When an N atom (in F2N; bonded to 2 F, and to As of the surface) of reacted NF3 (split into F2N (on As) and F (on Ga and In)) on bare (110) face of In0.5Ga0.5As (coverage 0.69 per nm²) is calculated with r2SCAN+rVV10 (remark: the alloy is an ordered stand-in; other products may be lower), the shortest bond length N-F is 1.41 Å, the longest bond length N-F is 1.44 Å, the bond length N-As (to the surface) is 2.01 Å and the height above the adsorbate-free surface's top heavy atom is 1.6 Å.